Computed values

## monoclinic HfO2 [No. 14], F atom occupying an O lattice site complexed with a Hf vacancy, charge -3, on the O site with 3 Hf at 2.04 to 2.14 Å, atom: Hf with 6 O at 2.05 to 2.23 Å and 1 F at 2.16 Å, 2.2 Å from the defect
PBEsol ΔSCF on r2SCAN geometries results
remark: such values missed their lab check, which had only other elements; the frozen core may make Hf's shifts 10 to 20% too large
Hf 4f BE shift vs. pristine crystal: -0.38 eV

## amorphous InGaZnO4 (cooled at 270 K/ps), O atom (bonded to 3 In; 3.28 Å from the defect) at an O vacancy holding one H (charge +1; as H on metal; the missing O was bonded to 2 In and 1 Ga; nearest metals Ga at 1.9 Å, In at 2.1 Å, In at 2.5 Å, Ga at 3.5 Å and In at 3.5 Å)
HSE06 on r2SCAN geometries results
remark: such values missed their lab check; a learned potential made the glass
nuclear quadrupole coupling constant C_Q of ¹⁷O: 4.42 MHz

## 4H-SiC [No. 186], B atom occupying a C lattice site, polytype 4H, cubic (k) C site, charge state -1, N_def = 1E20 cm^-3, direction-averaged, carrier scattering of phonons omitted
PBEsol (partly with r2SCAN force constants) + T-matrix and Boltzmann transport results
remark: the same calculation in r2SCAN missed its lab check on dopants that give free carriers; the defect's scattering is probably a little low; the change in the bonds probably reaches beyond the atoms calculated
lattice thermal conductivity at 300 K with defect scattering from force-constant changes only: 386 W/mK

## wurtzite AlN [No. 186], Sn atom occupying an Al lattice site, spin state with total moment 0 μB for defect charge +1 and 1 μB for defect charge 0
DFT (r2SCAN) results
remark: one charge is never the lowest (negative U); such barriers missed their lab check, and real ones can be far lower
classical hole capture barrier at charge 0 from the configuration coordinate diagram: 2.39 eV

## Au [No. 225], magnesium on the gold sublattice at the γus configuration for (111) slip by 1/6[11-2]
DFT (r2SCAN) results
Bader charge of Mg at the site nearest the fault plane: 1.66 e
dNN(Mg), site closest to fault plane: 2.827 angstrom
Bader charge on Mg in the bulk-like region far from the fault: 1.66 e
distance between Mg and its closest neighboring atom, far from the fault: 2.89 angstrom
relaxation volume Ω_rel in the bulk-like region distant from the fault: -0.9 Å3

## GaN [No. 186], shear displacement of 1/3[2-1-10] across the (0001) slip plane, shuffle-set slip
DFT (r2SCAN) results
magnitude of the slip vector: 3.184 angstrom

## magnesium- and hafnium-codoped wurtzite GaN, with 12.5% and 12.5% of cation sites occupied, respectively, fully relaxed, single Ga36Mg6Hf6N48 SQS, single domain
DFT-LDA results
remark: not checked against measurements
piezoelectric stress coefficient e33: 1.60 C/m²
piezoelectric stress coefficient e31: -0.57 C/m²
piezoelectric stress coefficient e15: -0.29 C/m²
e31,f: -1.25 C/m²

## Ti–Sn pair (neutral atoms, isolated), lowest state found, E(AB) − E(A) − E(B)
scalar-relativistic Hartree-Fock results
remark: not checked against measurements
interatomic potential energy U(r) at r = 1.2 Å: 77.59 eV
interatomic potential energy U(r) at r = 1.3 Å: 53.23 eV
interatomic potential energy U(r) at r = 1.4 Å: 36.33 eV
interatomic potential energy U(r) at r = 1.5 Å: 25.07 eV
interatomic potential energy U(r) at r = 1.6 Å: 17.53 eV
interatomic potential energy U(r) at r = 1.8 Å: 8.881 eV

## bare Cu(111), (dimethylamino)dimethyl(octyl)silane adsorbed, 1.48 nm² cell
r2SCAN+rVV10 results
remark: crowded by its periodic images
adsorption energy of the intact molecule, negative when bound: -1.82 eV

## organosilicate glass (SiCOH) with one methyl group to each Si (modelled as Si22C22O33H66), reaction Si-CH3 + H2O → Si-OH + CH4 of one molecule with one Si-CH3 bond, at one 1.84 Å bond picked as typical, with the attacked Si bonded to 3 O and 1 C, and the leaving C to 3 H and 1 Si at angles of 109°, 111° and 113° to the bond, with the molecule beside it, before it reacts
r2SCAN+rVV10 results
remark: the glass is a bond-switching model
Bader charge on the attacked Si atom: 3.15 e
q_Bader(leaving C): -0.80 e
Bader charge on the O atom of the molecule: -1.31 e
partial charge (Bader) on the transferred H: 0.64 e

## bare Rh(111), reaction Ni(CO)4 → Ni(CO)3* + CO* (dissociative adsorption), 0.99 nm² cell
r2SCAN+rVV10 results
remark: r2SCAN+rVV10's magnetism here may be an artefact
ZPE correction to the adsorption energy of the unreacted adsorbed state: -0.02 eV
zero-point vibrational contribution to the energy of reaction, with the separated reactants as the zero of energy and the product as the final state: -0.02 eV

## gaseous Hf(tBu)(OMe)3, name: (tert-butyl)trimethoxohafnium
binary-encounter-Bethe (BEB) theory on Hartree-Fock orbitals with an ωB97M-V threshold results
remark: not checked against measurements; Hartree-Fock's electronic state may differ from DFT's
maximum total electron-impact ionization cross section: 27.7 Å²
E(σ_max) for electron-impact ionization: 80 eV

## V–Pt pair (neutral atoms, isolated), lowest state found, E(AB) − E(A) − E(B)
scalar-relativistic Hartree-Fock results
remark: not checked against measurements
interatomic potential energy U(r) at r = 0.7 Å: 712.4 eV
interatomic potential energy U(r) at r = 0.8 Å: 408.4 eV
interatomic potential energy U(r) at r = 0.9 Å: 242.2 eV

## gaseous ZrF4(AsH3), name: (arsine)tetrafluorozirconium
r2SCAN-D4//ωB97X-D3(BJ) results
remark: not checked against measurements
ionization energy without geometry relaxation: 11.04 eV
adiabatic ionization energy (cation is a weakly bound complex of fragments): 9.51 eV
adiabatic electron affinity EA_ad: 0.58 eV
vertical photodetachment energy of the anion: 1.47 eV

## reaction Cu(CH3)* → Cu* + CH3* on Al-terminated θ-CuAl2(001)
rev-vdW-DF2 results
remark: this method puts whole depositions too far uphill; the surface itself rearranges
energy of reaction with all species adsorbed separately: -0.13 eV

## capacitor at V = 0 (film: wurtzite Al0.67Sc0.33N (0001), both electrodes: IrAl (001) with Ir termination), thickness 8 cation layers, zigzag-chain ordering of the minority cation, IrAl in the CsCl structure strained to the film's in-plane lattice, single domain, abrupt interfaces
PBEsol on r2SCAN+rVV10 geometries results
remark: the same calculation in HSE06 missed its lab check; the electrode is strained by up to 5.7%
φBn at the interface where P points from the electrode into the film: 1.42 eV
n-type Schottky barrier with polarisation pointing towards the interface: 1.02 eV
hole SBH at the interface on the tail side of the polarization vector: 1.27 eV
hole Schottky barrier height with polarization pointing toward the interface: 1.68 eV